Simulation summary

[DFT (r2SCAN)] Ca2NiAu3Al4 (P-4m2): V_zz at the Ca nucleus = 0.99 ×10²¹ V/m², (V_xx − V_yy)/V_zz at the Ca site = 0.16, magnitude of the Ca quadrupole coupling constant = 0.979 MHz, highest NQR transition frequency for Ca = 0.209 MHz, V_zz at the Ni nucleus = -0.37 ×10²¹ V/m², (V_xx − V_yy)/V_zz at the Ni site = 0.00
[DFT (r2SCAN)] BiP4O12 (C2/c): V_zz at the Bi nucleus = -8.35 ×10²¹ V/m², (V_xx − V_yy)/V_zz at the Bi site = 0.60, magnitude of the Bi quadrupole coupling constant = 85.2 MHz, highest NQR transition frequency for Bi = 13.8 MHz